First-principles data

Sc4H11F (space group Cm, #8) by HSE (remark: doubtful: it includes the strain energy of another functional's geometry) -> enthalpy of formation -0.85 eV atom⁻¹
MgZnS2 (space group P-4m2), +1.5% biaxial strain in the (001) plane by SevenNet-l3i5 (machine-learned potential) -> min. optical phonon freq. at Γ (imag. as negative) 103.3 1/cm